Simulation summary

We ran CCSD(T)//ωB97X-D3(BJ) on MoO2Cl2 + NH3 → MoO(NH2)(OH)Cl2 (addition, gas phase) (remark: not checked against measurements; its basis overbinds saddles with such heavy atoms, so the barrier is probably too low) and found that its H(TS) − H(separated reactants) at 298 K on the singlet (S = 0) surface is 104.6 kJ/mol.

When gaseous TiCl3(OMe) (name: trichloro(methoxo)titanium) is calculated with ωB97M-V//ωB97X-D3(BJ) (remark: not checked against measurements), the ionisation energy (vertical) is 11.28 eV, the adiabatic ionisation potential (AIP) is 10.71 eV and the EA (vertical) is 1.65 eV.

We ran HSE06 on r2SCAN geometries on Ga-substituted 4H-SiC (P63mc, dopant concentration 7.6×10²⁰ cm⁻³, 1.56% of Si positions) (periodic array of neutral dopants, site beside 4 C (hexagonal), at the undoped r2SCAN lattice, site symmetry 3m, no spin-orbit coupling) (remark: not checked against measurements; another form is close in energy, and other methods may prefer it) and found that its Fermi-surface band velocity as a fraction of the undoped band's, corrected for folding by the dopant superlattice is 0.97, its Fermi-surface spectral weight of the unfolded band is 72 %, its Ga contribution to the band at the Fermi level is 4.8 % and its host band weight on the substitution site before doping (at the Fermi surface) is 0.4 %.

When the reaction Ti(Cp)* + H* → Ti* + CpH* on N/Ti-terminated TiN(100) is calculated with RPBE//rev-vdW-DF2 (remark: a lower minimum lies just before the saddle), the E_a relative to separately adsorbed reactants is 2.63 eV.

We ran optB88-vdW//rev-vdW-DF2 on the reaction MoCl2* → MoCl* + Cl* on Mo(110) precovered with 7.1 N per nm² (1.12 nm² cell) (remark: this method puts whole depositions too far uphill; the layer rearranges into a higher form than its reference, and a lower one may exist) and found that its reaction energy with each species adsorbed separately is -0.23 eV.

When the reaction [C5H14NSi]* + SiH2(NEt2)2 → NEt2* + [C5H14NSi]SiH2(NEt2)* (SiH2(NEt2)2 = bis(diethylamino)silane) at a full inhibitor layer of (dimethylamino)trimethylsilane (bound by SiMe3(NMe2) → SiC5H14N* + ½ H2; 2.0 per nm²) on bare W(110) (1.48 nm² cell) is calculated with r2SCAN+rVV10 (remark: not checked against measurements; from a constrained structure, not a true saddle), the saddle-point energy relative to the isolated reactants is 3.34 eV and the surface reaction barrier starting from the adsorbed state is 3.98 eV.

We ran PBE0-D3(BJ)//ωB97X-D3(BJ) on the gas-phase ion-pair formation e⁻ + BH(NMe3) → B(NMe3)⁺ + H⁻ + e⁻ (remark: not checked against measurements; a ground state's spin is unsure) and found that its 0 K thermochemical limit for the reaction is 8.22 eV.

When a full inhibitor layer of methoxytrimethylsilane (bound by SiMe3(OMe) → SiC4H11O* + ½ H2) on bare copper(111) (1.48 nm² cell, 2.7 molecules per nm²) is calculated with r2SCAN+rVV10 (remark: the full layer is bonded otherwise than a lone molecule; the full layer is unfavourable at 200 °C and 100 Pa; this layer may not form), the work function Φ is 3.21 eV.

We ran transition-state theory on optB88-vdW//r2SCAN+rVV10 on the reaction Ru(tmm)(CO)3 → Ru(tmm)(CO)2* + CO (Ru(tmm)(CO)3 = tricarbonyl(trimethylenemethane)ruthenium) at a full inhibitor layer of 1,2,4-triazole (bound by triazole + NH2* → C2H2N3* + NH3; 3.4 per nm²) on amorphous Si3N4 surface with 4.3 NH2 nm⁻² and 4.3 NH nm⁻² (1.16 nm² cell, gas at 10 Pa) (remark: not checked against measurements; a higher saddle may lie on the way; a product has no bond to the surface, and might desorb; its edge-sharing tetrahedra may be unusually reactive; one patch of a glass that a learned potential made; the slab has a lower form; with estimated vibrations) and found that its lg(r_net / s⁻¹) per site, competing pathways excluded, T = 150 °C is -15.0.

When the gas-phase ion-pair formation e⁻ + AlMe3(NMe3) → AlMe2(NMe3)⁺ + CH3⁻ + e⁻ is calculated with PBE0-D3(BJ)//ωB97X-D3(BJ) (remark: not checked against measurements), the 0 K thermochemical limit for the reaction is 8.30 eV.

When gaseous TeH(SiMe3) is calculated with PBE0-D3(BJ), the dipole moment μ is 2.01 D, the highest occupied molecular orbital (HOMO) energy is -6.16 eV, the theoretical HOMO–LUMO gap is 5.61 eV, the vibrational zero-point energy is 309.6 kJ/mol, the S°_298 is 408 J/(mol K) and the ω of the strongest IR band (harmonic) is 861 cm^-1.

We ran r2SCAN+rVV10 on adsorbed ZrCl4 on a bare monoclinic HfO2 (-111) surface (coverage 0.76 per nm², intact) (remark: partly dissociated, with a bond stretched by over 18%) and found that its surface distortion energy is 2.58 eV, its adsorbate preparation energy is 2.97 eV, its adsorbate-surface interaction energy relative to the deformed fragments is -9.05 eV, its E_ads,nl (nonlocal dispersion part of the adsorption energy) is -0.70 eV, its change in vibrational zero-point energy (ZPE) due to adsorption is 0.03 eV and its highest harmonic wavenumber of the adsorbate is 420 cm^-1.

We ran PBEsol ΔSCF on r2SCAN+rVV10 geometries on a C atom (in CH3O; bonded to 3 H and O) of reacted Hf(OMe)4 (split into C3H9HfO3 (on O and Si) and CH3O (on Si)) on dried amorphous SiO2 surface with strained, exposed Si and a free OH density of 1.4 nm⁻² (coverage 0.69 per nm²) (remark: its lab check passed, but had no case like this; one small patch, and a learned potential made the glass; the surface is metastable, as it has a lower form; other products may be lower) and found that its E_B(C 1s) (adsorbate-free surface E_vac = 0, calibrated to one experimental line) is 291.82 eV.

When CsCu4Se3 (P4/mmm) (r2SCAN structure) is calculated with LAK, the ballistic conductance per unit area across the (001) plane is 0.0766 ×10¹⁵ S/m², the ballistic conductance per unit area across the (100) plane is 0.273 ×10¹⁵ S/m², the ballistic conductance per unit area across the (110) plane is 0.263 ×10¹⁵ S/m², the ballistic conductance per unit area across the (101) plane is 0.261 ×10¹⁵ S/m² and the ballistic conductance per unit area across the (111) plane is 0.257 ×10¹⁵ S/m².

When the gas-phase dissociative ionization e⁻ + Hhfac → hfac + H⁺ + 2 e⁻ (parent molecule: hexafluoroacetylacetone (enol), hfac: the neutral radical of the hexafluoroacetylacetonato ligand) is calculated with r2SCAN-D4//ωB97X-D3(BJ), the 0 K thermochemical limit for the reaction is 17.71 eV.

When the etch step (*Si)3Si• + BCl3(g) → (*Si)3SiCl + BCl2(g) (the dangling bond taking Cl from BCl3) on Si(111), with one H on each top Si atom (1.15 nm² cell) is calculated with RPBE//r2SCAN+rVV10 (remark: not checked against measurements; a state is metallic, and so sensitive to the k-mesh), the adsorption energy E_ads before reaction (negative = exothermic) is 0.33 eV.

When H at an interstitial site next to H at an interstitial site in A-type La2O3 (charge -1, spin 1/2, about C2 symmetry, nucleus: La with 7 O at 2.35 to 2.76 Å, 4.81 Å from the atom with the most spin, mean of 2 alike) is calculated with DD-PBE0 on HSE06 geometries (remark: this charge is never the stable one; the isotropic part lacks core polarization), the isotropic hyperfine constant a_iso of ¹³⁹La is 21.8 MHz and the b(¹³⁹La) (A∥ = a_iso + 2b) is 3.42 MHz.

When an isolated pair of neutral Cl and Ag atoms (lowest electronic state found, spin-unrestricted) is calculated with scalar-relativistic MP2 (remark: unlike r2SCAN's), the N↑ − N↓ at 0.4 Å separation is 0.00.

We ran ωB97M-V//ωB97X-D3(BJ) on the gas-phase dissociative electron attachment e⁻ + GaMe2(NEt2) → GaMe2⁻ + NEt2 (remark: not checked against measurements) and found that its 0 K thermochemical limit for the reaction is 2.38 eV.

When one Mo atom on free-standing pristine monolayer 1H-WSe2, at 2% biaxial tension is calculated with RPBE on r2SCAN+rVV10 geometries (remark: the same calculation in r2SCAN+rVV10 missed its lab check), the binding energy at the most stable site, relative to the free atom (positive = bound) is 1.40 eV.

When acidic Si–O hydrolysis (cluster: Si(OH)3-OSiH3, model for: SiO2, etchant: aq. H3O⁺) (no further explicit waters, etchant at 1 mol/L, associative path) is calculated with ωB97M-V/C-PCM//B3LYP-D4 (remark: this method missed its lab check; with so few waters the separated reactants lie too high, so the etchant seems too reactive), the free energy of the pre-reaction complex with respect to the isolated reactants at 25 °C is -5.3 kJ/mol, the first transition-state free energy referenced to the reactants at infinite separation (silicon–oxygen bond formation, 25 °C) is 51.3 kJ/mol, the G(adduct intermediate) − G(separated reactants) at 25 °C is 30.6 kJ/mol, the ΔG‡(TS2) with respect to the separated reactants for Si–O bond scission at 25 °C is 46.9 kJ/mol and the G_rel of the product complex (25 °C, reference: infinitely separated reactants) is 10.5 kJ/mol.

We ran r2SCAN with semicore states on an In atom (bonded to 6 O at 2.06 to 2.56 Å) in amorphous In-Ga-Zn-O (In:Ga:Zn = 2:1:1) (defect-free, quenched sample 4) (remark: such values missed their lab check, which had only other elements; a learned potential made the glass) and found that its quadrupole coupling constant C_Q of ¹¹⁵In is 304 MHz.

When the gas-phase reaction Co(MeCp)(chd) + H2 → CoH(chd) + MeCpH (chd: 1,3-cyclohexadiene) is calculated with PBE0-D3(BJ), the magnitude of the imaginary frequency at the transition state is 981 cm^-1, the H···H separation in the TS geometry for the bond undergoing cleavage is 1.355 Å, the d_TS(Co-C), breaking bond is 2.215 Å, the C···H separation in the TS structure for the nascent bond is 1.451 Å and the Co···H separation in the TS structure for the nascent bond is 1.493 Å.

When the polar dissociation of an isolated MoCl2 molecule to MoCl⁺ and Cl⁻ by electron impact is calculated with ωB97M-V//ωB97X-D3(BJ) (remark: not checked against measurements), the 0 K thermochemical limit for the reaction is 8.35 eV.

We ran r2SCAN ΔSCF on an O atom (of a hydroxyl; neighbours Ga at 1.87 Å (which has 4 O), In at 2.27 Å (5 O); H at 0.993 Å; 0.99 Å from the defect) at an O vacancy holding two H (charge +2; as one H on metal and a hydroxyl; the missing O was bonded to 3 In and 1 Ga; nearest metals In at 2.1 Å, In at 2.2 Å, Ga at 2.3 Å, In at 2.4 Å and Ga at 3.4 Å) in amorphous InGaZnO4 (remark: a learned potential made the glass; without the cell's charged background, about 0.2 eV higher per unit of positive charge) and found that its core-electron binding energy shift ΔCEBE of O 1s from the O mean in the defect-free film is 1.29 eV.

When orthorhombic Pca2_1 HfO2 with Gd and Sc on 6.25% and 6.25% of the cation sites and compensating V_O on 3.12% of the O sites (stress-free, one quasi-random Hf28Gd2Sc2O62 cell, uniform polarization reversal with the polar and spacer layers swapping roles) is calculated with HSE06 on r2SCAN+rVV10 geometries (remark: 4f levels left out), the theoretical electronic band gap (at the transition state) is 5.71 eV.

We ran RPBE//rev-vdW-DF2 on cyclo[C(CHC)CHCHCHCH] adsorbed on Rh(111) precovered with 3.0 I per nm² (1.01 nm² cell) (remark: the same calculation in rev-vdW-DF2 missed its lab check on clean surfaces) and found that its ΔE_form (ref. CH4(g) and H2(g)) is 9.39 eV and its adsorption energy relative to that on the clean surface (positive = destabilized) is 0.69 eV.

We ran ωB97M-V//ωB97X-D3(BJ) on the EI fragmentation Co(SiCl3)(CO) + e⁻ → [SiCl3]⁺ + Co(CO) + 2e⁻ (gas phase) (remark: not checked against measurements; spin-contaminated) and found that its 0 K thermochemical limit for the reaction is 10.87 eV.

We ran r2SCAN+rVV10//rev-vdW-DF2 on the reaction chain-C6* → 2 CCC* on Al-terminated γ-TiAl(110) (chain-C6: a chain of bare carbon atoms) (remark: the same calculation in rev-vdW-DF2 missed its lab check; the slab's lower magnetic state isn't used) and found that its forward barrier E_a,fwd, referenced to the adsorbed reactant is 1.43 eV.

We ran ωB97M(2)//PBE0-D3(BJ) on the gas-phase reaction RuCp(allyl)(CO) → RuCp(CO) + allyl (remark: not checked against measurements; far from the other functionals) and found that its bond dissociation enthalpy at 298 K is 391.4 kJ/mol.

When an O atom (bonded to 3 In and 1 Ga at 1.86 to 2.32 Å) in amorphous In-Ga mixed oxide with a molar In-to-Ga ratio of 1:1 (defect-free, quenched sample 1) is calculated with HSE06 on r2SCAN geometries (remark: such values missed their lab check; a learned potential made the glass), the ¹⁷O quadrupole coupling constant (C_Q) is -2.83 MHz.

We ran scalar-relativistic PBE0 on an isolated system of one neutral beryllium atom and one neutral gold atom (lowest electronic state found, classical scattering by the repulsive part of the potential, by centre-of-mass energy) (remark: not checked against measurements) and found that its σ_MT(E = 100 eV) is 2.51 Å², its σ_MT(E = 300 eV) is 1.42 Å², its σ_MT(E = 1000 eV) is 0.658 Å² and its σ_MT(E = 3000 eV) is 0.290 Å².